## bare W(110) versus methylated amorphous SiO2 (SiOCH model) with 2.8 Si-CH3 per nm² and 1.4 OH per nm², initial uptake of pentakis(dimethylamido)tantalum after the inhibitor aniline (100 Pa; a full layer wherever it stays), partial pressure of the precursor: 10 Pa
transition-state theory on r2SCAN+rVV10 (no better than guessing on published processes) results
remark: this method missed its lab check on sticking probabilities; first steps on ideal surfaces, not a film's selectivity; one patch of a glass that a learned potential made; the slab may have a lower form; this approach missed its lab check on selectivity; uptake on SiOCH is rough; uptake on W(110) is rough
log10 of the uptake rate on W(110) over that on SiOCH (150 °C): -5.6
log10 of the uptake rate on W(110) over that on SiOCH (250 °C): -6.4
log10 of the uptake rate on W(110) over that on SiOCH (350 °C): -7.0